Computed values

Compound  Space group  Case  Theory  Remark  O vacancy migration barrier along the lowest-energy path (HSE06) [eV]
AcCrNaO6Tc  Cm, No. 8  ion: O, by: vacancy, directions: 1  HSE06 (on a learned potential's structures, which DFT didn't relax again where its forces were small, with any size correction from that potential's own relaxations, and in HSE06's lattice)  here with no correction for the supercell's size  1.19